Simulation summary

PBEsol gives cubic perovskite LiEuH<sub>3</sub> (valence: 2) a Hubbard U of the 4f shell from constrained-occupation DFT of 6.10 eV.
PBEsol gives rock salt EuO (valence: 2) a Hubbard U of the 4f shell from constrained-occupation DFT of 6.50 eV.